formula	case	method	remark	quadrupole coupling C_Q of ¹¹⁵In [MHz]
a-InGaZnO4 obtained at a quenching rate of 3 K ps⁻¹	In atom (bonded to 4 O; to 5 O without the defect; 2.27 Å from the defect) at an O vacancy (charge +2; the missing O was bonded to 2 In, 1 Ga and 1 Zn; nearest metals In at 2.3 Å, Zn at 2.4 Å, In at 2.4 Å, Ga at 2.7 Å and Zn at 3.2 Å)	HSE06 on r2SCAN geometries	such values missed their lab check, which had only other elements; a learned potential made the glass	397